First-principles data

When Tl2WCl2F4 [C2/m] is calculated with r²SCAN+U, the antiferromagnetic ordering temperature is 1.2 K, the mean-field ordering temperature is 1.7 K, the Weiss temperature is -1.0 K, the width of the magnon spectrum is 0.51 meV, the fastest spin-wave speed is 0.34 km/s and the minimum spin-wave velocity is 0.10 km/s. When GdAs [Fm-3m] is calculated with r²SCAN+rVV10, the total magnetic moment per atom is 0.00 μB per atom. We ran r2SCAN meta-GGA on GeLaNi2Sb [P4/nmm, no. 129] and found that its mean atomic volume is 18.6 Å³/atom. We ran r2SCAN meta-GGA on ScZrB4 [P6/mmm] and found that its average atomic basin volume of scandium from Bader analysis is 9.4 Å3, its average atomic basin volume of zirconium from Bader analysis is 11.8 Å3 and its average atomic basin volume of boron from Bader analysis is 9.9 Å3.